| crystal | space group | case | theory | surface energy γ [J/m2] |
|---|---|---|---|---|
| monoclinic In3GaPAs3(010) surface | #8 | 6.3 Å slab | HSE06 | 0.61 |